Computed values

Within DFT-LDA, a Mo₂V(001) slab (space group I4/mmm) (9.2 Å slab) is found to have an electron work function of 4.4 eV.

Within HSE06 hybrid DFT, a neutral gallium-on-yttrium antisite defect (next to 1 O) in AuGaOY₄ (space group P2₁/m) (calculated in a cell of 28 atoms) is found to have an electronic density of states near the Fermi level (within about 0.4 eV) of 0.333 states/eV per atom.